Calculations on Na2Cd3Se4 (P-43m, cubic) with DFT-PBEsol yield a volumetric mass density of 4.646 g/cm3, a mean nearest-neighbor separation of 2.706 angstrom, a lattice parameter a of 6.299 angstrom and a Se–neighbour distance averaged over the 5 closest atoms of 2.720 angstrom. Calculations on Mn3Pd3Si2Ge (P-6, hexagonal) with WC (remark: doubtful: it includes the strain energy of another functional's geometry) yield a formation energy referenced to the P-62m phases of MnPdGe and MnPdSi of -6.887 meV per atom. With DFT-r2SCAN, we obtain for Cd(i) (q = 0) in Cd2GeSiO6 (R3, rhombohedral) (40-site supercell) a largest atomic shift in the host crystal of 0.383 angstrom. With DFT-PBE, we obtain for the (100) surface plane of ordered RhGe0.5Si0.5 (Pmn21, orthorhombic) (t_film = 6.4 Å) a surface energy per unit area of 1.46 J/m2. Calculations on InGaAsSb (P3m1) with PET-MAD-S 1.6 (machine-learned potential) (remark: doubtful: the cell and its end members may not have kept one structure) yield a formation energy referenced to the P3m1 phases of Ga2AsSb and In2AsSb of 66.99 meV per atom. With PBE+D3(BJ), we obtain for a two-dimensional structure of ordered In0.75Ga0.25Se (Pm, monoclinic) (N = 2 layers) (remark: doubtful) an ionization potential of 5.70 eV. Calculations on Li2LuBiS4 (C2/m) with HSE06@PBE yield a theoretical VBM–CBM gap of 2.61 eV. Calculations on Zn2Cd4Se3Te3 (Cm, monoclinic) with DFT-PBEsol (remark: doubtful: the gap is so narrow that the bands may be inverted) yield a hole effective mass mh* harmonically averaged over directions of 0.128 m₀. With MACE-MPA-0 (machine-learned potential), we obtain for MgZnGe2O6 (C2/c) a B0 of 68 GPa. Calculations on Bi(i) (q = 0) in KBi2 (Fd-3m, cubic) (24-site supercell) with DFT-PBE yield a largest atomic shift in the host crystal of 0.885 angstrom. Calculations on O(i) (q = 0) in ordered Cs0.5K0.5Br (R-3m, rhombohedral) (28-atom cell, chemical potentials of the pure elements) with LAK (remark: doubtful: it includes the strain energy of another functional's geometry) yield a formation enthalpy of 0.87 eV. With DFT-r2SCAN, we obtain for a neutral Zr-on-Hf antisite in Hf2ZrGeO8 (P2/m) (24-atom cell) a mean outward NN displacement Δr around the defect of 0.019 angstrom and a largest atomic shift in the host crystal of 0.026 angstrom. Calculations on the (110) surface plane of PtCoGeSi (P4mm, tetragonal) (t_film = 7.0 Å) with PET-OMat-S (machine-learned potential) yield a surface energy per unit area of 0.70 J/m2. Calculations on a two-dimensional structure of 1T-PtSe2 (P-3m1, trigonal) (N = 4 layers) with PBE+D3(BJ) yield a mean nearest-neighbor separation of 2.522 angstrom, a z_max − z_min of the atomic positions of 17.24 angstrom and a mean interlayer distance of 4.878 angstrom. Experimentally, Cu (Fm-3m) has a work function of 4.7 eV (approximate value, photoelectric). Calculations on the (0001) surface of hcp Cu (P63/mmc) (22.7 Å film) with MS2 yield an electron work function of 4.90 eV. Calculations on Al3InP2AsSb (Pmm2) with PET-OMat-S (machine-learned potential) yield a longitudinal wave speed cL in a polycrystal of 5.356 km/s, a polycrystalline transverse sound velocity of 3.012 km/s and an elastic-constant Debye temperature TD of 341.2 K.